First-principles data

ZrW4B5 (Cmcm) / DFT-r2SCAN / B0 317 GPa
La2HfO5 (P21/c) / DFT-r2SCAN / B0 149 GPa
cobaltic fluoride (C2/m, #12) / r2SCAN+U / B0 37 GPa
CaY2CrFe2C6 (Amm2) / DFT-r2SCAN / B0 127 GPa
manganic fluoride (P2_12_12_1, #19) / r2SCAN+U / B0 24 GPa
Co8(AsPO7)(P2O7)3 (P1, #1) / r2SCAN+U / B0 125 GPa
MnFeB (Cmcm) / DFT-r2SCAN / B0 174 GPa
BaSr2Ti2VN6 (P2_1/m, #11) / DFT-PBEsol / B0 122 GPa
Nb2Fe3Co (R-3m) / DFT-r2SCAN / B0 176 GPa
Cs3Fe2Br9 (R-3c) / DFT-r2SCAN / B0 13 GPa
CaVN2 (R-3m, #166) / DFT-r2SCAN / B0 200 GPa
pyrochlore Lu2V2O7 (Fd-3m, #227) / r2SCAN+U / B0 219 GPa
Mn2TiGe (Fm-3m, #225) / r2SCAN+rVV10 / B0 100 GPa
Ca2MgBe6Al3P9 (P6_3, #173) / DFT-r2SCAN / B0 75 GPa
Fe3In2O6 (P-1, #2) / r2SCAN+U / B0 113 GPa
Ni2PdCu2 (I4/mmm, #139) / DFT-r2SCAN / B0 186 GPa
HfS2 (P63/mmc) / r2SCAN+rVV10 / B0 43 GPa [observed: HfS2 (P-3m1): bulk modulus = 31.9 GPa]
diarsenic pentasulfide (Fdd2, #43) / r2SCAN+rVV10 / B0 11 GPa
CoRhBi2 (Pmm2) / r2SCAN+rVV10 / B0 53 GPa
Co4GeSi3 (R3, #146) / DFT-r2SCAN / B0 228 GPa
BeTi11O20 (P-1, #2) / r2SCAN+U / B0 170 GPa
bismuth zinc titanate (P1, #1) / r2SCAN+D4 / B0 53 GPa
double perovskite Sr2YSbO6 / DFT-r2SCAN / B0 145 GPa
Li2MgTi3Sb2Te3 (P6_3mc, #186) / DFT-r2SCAN / B0 43 GPa
KFe2P4 (I4/mmm, #139) / DFT-r2SCAN / B0 92 GPa
EuYBiAuO6 (P-1, #2) / DFT-r2SCAN / B0 122 GPa
Ti7Mn8ZnH2 (Cmmm) / DFT-r2SCAN / B0 73 GPa
NaAgFe2S4 (P21) / DFT-r2SCAN / B0 33 GPa
CaMn2F6 (C2/c, #15) / r2SCAN+U / B0 78 GPa
Mn5FeGe3 (P6_3/mcm, #193) / DFT-r2SCAN / B0 93 GPa
CaAgSb (Pnma, #62) / r2SCAN+rVV10 / B0 59 GPa
In3GaO6 (Ia-3, #206) / DFT-r2SCAN / B0 177 GPa